Calculated properties

crystal; symmetry; case; theory; remark; result
SnGeO4; Pnc2; -; PET-MAD-S 1.6 (machine-learned potential); -; volume per atom 10.5 Å^3/atom
CdBe2S2Se; Cmc21; -; PET-OMat-S (machine-learned potential); without LO-TO splitting; highest phonon wavenumber at q = 0 (without LO–TO splitting) 543 1/cm
MnIr5; P2/m; -; r2SCAN+SOC; -; magnetic moment 0.37 Bohr magnetons per atom
ZrW2AlC2; P63/mmc; on the lattice of ZrTa2AlC2; r²SCAN; -; "average nearest-neighbor distance 2.308 Å; W-site bond length averaged over the 3 nearest neighbours 2.162 Å"
ZnWSe4; C2/c; at 1.5 GPa; r2SCAN+rVV10; doubtful: the average over energy may be far from the value at the Fermi level itself, and can even change the other way; DOS near EF (about ±0.4 eV) 0.268 states/eV per atom
Zn2NbTi; P4/mmm; -; HSE06; -; wavenumber of the lowest-lying optical phonon at the Brillouin zone centre (negative if imaginary) 162.6 1/cm
ScYRb2Se2S2; P2/m; -; r2SCANh; -; Rb2YScSe4–Rb2YScS4 mixing energy (P2/m endmembers as reference) 4.905 meV per atom
NaScTe2; R3m; -; PET-OMAD-S+D3(BJ) (machine-learned potential); -; ΔEf -1.07 eV/atom
KBr3; P-1; -; evGW0@r2SCAN; -; theoretical smallest valence-to-conduction band gap at the same k-point 4.233 eV
scheelite WCaO4; -; [001] axis strained uniaxially by +1.5%; OFR2; -; "strain energy 0.801 meV per atom; uniaxial tensile stress (negative in compression) 1.610 GPa"
SnAu5; R32; -; r²SCAN; -; DOS near EF (about ±0.4 eV) 0.270 states/eV per atom
AgRhMg4; P4/mmm; -; HSE06; -; wavenumber of the lowest-lying optical phonon at the Brillouin zone centre (negative if imaginary) 63.18 1/cm
Mg4BeSe5; I-4; -; MACE-MPA-0 (machine-learned potential); -; ΔEf -1.14 eV/atom
Hg3Cd3Se5Te; P3m1; under biaxial strain of -1.5% in the (10-10) plane; Stillinger-Weber (force field); -; "strain energy 3.616 meV per atom; average in-plane stress (tensile positive) -1.352 GPa"
TaTi3Ge2; P2/m; -; HSE12s+SOC; -; theoretical energy gap 0.00 eV
GdOF; R-3m; -; r²SCAN; without LO-TO splitting; highest phonon wavenumber at q = 0 (without LO–TO splitting) 474 1/cm